Calculated properties

Formula; Symmetry; Functional; Density of states within about 0.2 eV of the Fermi level [states/eV per atom]
Ba2C2I; C2/c, monoclinic; hybrid DFT (HSE06); 0.403
CGaRe2; P6_3/mmc, hexagonal; DFT-PBEsol; 0.797